Task: estimate the rev-vdW-DF2 result for I-precovered (5.9 atoms/nm²), Si-terminated C54-TiSi2(111) with adsorbed SiH2I2 (supercell area of 1.36 nm²) (remark: the layer has a lower arrangement that the search missed).
Answer: I–Si bond length in the adsorbate 2.46 Å and Si–H bond length in the adsorbate 1.49 Å